Ir5Rh4 (I4/mmm) by OFR2 -> density of states within about 0.2 eV of the Fermi energy 1.013 states/eV per atom
CeYRh2P2 (Pc) by r²SCAN -> calculated density 7.307 g/cc, average distance from each atom to its closest neighbor 2.562 Å, cell length a 5.609 Å, b-axis lattice constant 5.608 Å, cell length c 7.715 Å, angle between the a and c axes of the conventional cell 111.5 °